DFT results

At the r2SCAN level, Si2CTe [#113] shows a bulk modulus of 36 GPa. According to r2SCAN+rVV10, Ba6IrPtBi [P312] has a bulk modulus of 14 GPa. At the PBEsol level, Y3BiMgSe3 [#221] shows a bulk modulus of 67 GPa. According to r2SCAN, SrTa2Nb2O6 [#123] has a bulk modulus of 218 GPa. At the r2SCAN level, MgZr4N6 [#12] shows a bulk modulus of 196 GPa. At the PBEsol level, BaAlGe3 [I4mm] shows a bulk modulus of 59 GPa. At the r2SCAN+rVV10 level, GeSeS [Pmm2] shows a bulk modulus of 30 GPa. According to r2SCAN, Cs4Rb2Ti2O7 [P21/c] has a bulk modulus of 34 GPa. According to r2SCAN, MoON [#109] has a bulk modulus of 211 GPa. At the r2SCAN level, BaSr3Sc2Ga2O10 [P21] shows a bulk modulus of 119 GPa. According to r2SCAN+rVV10, wurtzite MgTe has a bulk modulus of 38 GPa. According to r2SCAN+U, Rb4Cu2HgO4 [#12] has a bulk modulus of 28 GPa. According to r2SCAN+rVV10, YGe2Si [Cmcm] has a bulk modulus of 86 GPa. According to r2SCAN+rVV10, jacutingaite (HgPt2Se3) has a bulk modulus of 71 GPa. According to r2SCAN+rVV10, Li2PbSnBi5Sb [R3m] has a bulk modulus of 34 GPa. At the r2SCAN+rVV10 level, NdHf3S6 [I41/amd] shows a bulk modulus of 76 GPa.